Computed values

stannite-type CdCu₂SiTe₄
functional: HSE06+SOC
σ/τ (undoped, 600 K): 0.00012 ×10¹⁸ per Ω m s
σ/τ (undoped, 900 K): 0.0078 ×10¹⁸ per Ω m s